compound  symmetry  case  method  remark  result
IGZO (InGaZnO4)  P2/m, no. 10  (v_Zn–v_Zn) defect complex, Ga and Zn ordered in rows, charge -1, spin 1/2, about C1 symmetry, nucleus: Ga with 5 O at 1.88 to 2.06 Å, 2.89 Å from the atom with the most spin  DFT-HSE06  -  ⁶⁹Ga quadrupole coupling constant 25.3 MHz; η_Q 0.17; atomic spin population (Voronoi partitioning) -0.001 electrons; s-orbital spin population in the atom's PAW sphere -0.002 electrons; PAW-sphere p spin population of the atom -0.003 electrons; N_d↑ − N_d↓ in the atom's PAW sphere 0.002 electrons
hexagonal gallium nitride  -  N_Ga, charge +3, spin 1/2, about Cs symmetry, nucleus: Ga with 4 N at 1.94 to 1.96 Å, 4.73 Å from the atom with the most spin, mean of 2 alike  PBEsol on HSE06 geometries  the sign means little, as η is near 1  ⁶⁹Ga quadrupole coupling constant -3.91 MHz
beta-Ga2O3  C2/m  Co on Ga's site, charge -1, spin 3/2, on the Ga site with 6 O at a mean 2.00 Å, about Cs symmetry, nucleus: Ga with 4 O at 1.81 to 1.87 Å, 3.34 Å from the atom with the most spin, mean of 2 alike  DFT-HSE06  -  ⁶⁹Ga quadrupole coupling constant 19.4 MHz; η_Q 0.27; atomic spin population (Voronoi partitioning) 0.003 electrons; PAW-sphere p spin population of the atom 0.001 electrons; N_d↑ − N_d↓ in the atom's PAW sphere 0.001 electrons